C4H5GdN2O7S (P21/c) by r2SCAN+rVV10 → sulfur 3p occupation number per atom 1.2, centroid of the occupied S 3p PDOS (E_VBM = 0) -6.94 eV
Ca1 F9 Pb2 Rb3 (P-3m1) by DFT (r2SCAN) → rubidium 4p occupation number per atom 6.0, centroid of the occupied Rb 4p PDOS (E_VBM = 0) -10.21 eV, lead 6s occupation number per atom 1.9, centroid of the occupied Pb 6s PDOS (E_VBM = 0) -5.00 eV, lead 6p occupation number per atom 0.7, centroid of the occupied Pb 6p PDOS (E_VBM = 0) -4.21 eV